Calculated properties

- NaGdTi2O6 in Pmn2_1: r²SCAN theoretical density 5.55 g/cm^3, atomization energy per atom 6.44 eV per atom
- CaCuN in P4/mmm: r²SCAN volume per atom 15 Å3/atom
- LiCuFeF6 in P4_2nm: r2SCAN+U theoretical density 4.01 g/cm^3, signed distance to the hull of all other phases (positive above) 18 meV/atom
- Fe3Cr2O7F7 in Cm: GGA-PBE formation enthalpy -1.9 eV per atom
- Zr3Cu4Si4 in Immm: r²SCAN volume per atom 15 Å3/atom
- BeMoO4 in I-4: r²SCAN theoretical density 2.44 g/cm^3, signed distance to the hull of all other phases (positive above) 13 meV/atom, atomization energy per atom 5.82 eV per atom
- FeNiGe in F-43m: r²SCAN largest atomic magnetic moment 3.27 Bohr magnetons, magnetization 1.07 T, absolute value of the spin polarization at E_F 4 %, E(lowest non-FM order) − E(FM) 34 meV per magnetic atom
- IrCuB in Fdd2: GGA-PBE theoretical density 12.38 g/cm^3, signed distance to the hull of all other phases (positive above) -39 meV/atom, atomization energy per atom 5.89 eV per atom, Fermi-level density of states 0.18 per eV per atom